Computed values

HSE06 on r²SCAN geometries predicts that As on In's site at the In core of the 30° Shockley partial in InP (space group F-43m) (Burgers vector 1/6⟨112⟩, line along ⟨110⟩, glide plane (111), core structure: glide set, with its core atoms paired along the line, one defect per 16.7 Å of line) (remark: the same calculation in r2SCAN missed its lab check in Si) has a binding energy to the dislocation in charge state 0 (positive = attractive) of 1.18 eV.